Q: What does r2SCAN + transition-state theory with a kT/h prefactor give for a Si dangling bond (backed by three Si, a model of the Pb1 centre) near the interface of Si(001) surface covered with SiO2 (0.6 Å into the Si from interface 2, total charge +1, reaction: Si-H → bare Si + H in a nearby bond) (remark: one path at one site in one model; the same calculation in HSE06 missed its lab check)?
A: The base-10 logarithm of the reverse rate constant (s⁻¹) including zero-point energy at 125 °C is 5.6 and the base-10 logarithm of the reverse rate constant (s⁻¹) including zero-point energy at 400 °C is 8.8.

Q: What does r2SCAN + transition-state theory with a kT/h prefactor give for a Si_3≡Si• defect near the interface of the HfO2/SiO2/Si(001) stack (0.4 Å into the Si from interface 1, the upper (001) face of Si against SiO2, total charge 0, reaction: Si-H → bare Si + H in a nearby bond) (remark: one path at one site in one model; the products have a lower arrangement; the same calculation in HSE06 missed its lab check)?
A: The base-10 logarithm of the reverse rate constant (s⁻¹) including zero-point energy at 125 °C is 5.4 and the base-10 logarithm of the reverse rate constant (s⁻¹) including zero-point energy at 400 °C is 8.7.

Task: estimate the LC-ωPBE + transition-state theory with a kT/h prefactor result for a Ga dangling bond backed by two As atoms and one O atom near the Al2O3 interface with the cation-terminated (001) face of In0.5Ga0.5As (0.5 Å into the In0.5Ga0.5As from interface 2, the lower cation-terminated (001) face of In0.5Ga0.5As against Al2O3, total charge 0, reaction: Ga• + H2 → Ga-H + H) (remark: one path at one site in one model; the released atom ends up bonded, not free; not checked against measurements).
Answer: base-10 logarithm of the reverse rate constant (s⁻¹) including zero-point energy at 125 °C 9.8 and base-10 logarithm of the reverse rate constant (s⁻¹) including zero-point energy at 400 °C 11.3

Q: What does HISS + transition-state theory with a kT/h prefactor give for a regular Si-Si bond near the interface of SiO2 on Si0.75Ge0.25(001) strained to Si (1.6 Å into the Si0.75Ge0.25 from interface 1, total charge 0, reaction: Si-Si + NH3 → Si-NH2 + H-Si) (remark: one path at one site in one model; the bonds that change differ from those named; not checked against measurements)?
A: The base-10 logarithm of the reverse rate constant (s⁻¹) including zero-point energy at 125 °C is -10.5 and the base-10 logarithm of the reverse rate constant (s⁻¹) including zero-point energy at 400 °C is -0.7.